DFT results

SrMg$_3$ intermetallic in P6$_3$/mmc / LDA / ΔH$_{mix}$ from the P63/mmc end members Sr and Mg: -54.49 meV atom⁻¹